At the rMS-RPBEl level, Ga<sub>4</sub>Mn in Im-3m (pressure: 8 GPa) shows a magnetic moment of 0.00 μB per atom.
At the AM05 level, GaIn<sub>3</sub>SbAs<sub>3</sub> in Amm2 shows a volume of 28.5 Å³ per atom.
At the GGA-PBEsol level, YScO3 in R32 shows a formation energy of -3.58 eV per atom.
At the HSE level, PdLi<sub>5</sub> in P-62m (in the Mg<sub>5</sub>Pd lattice) shows a calculated band gap of 0.00 eV.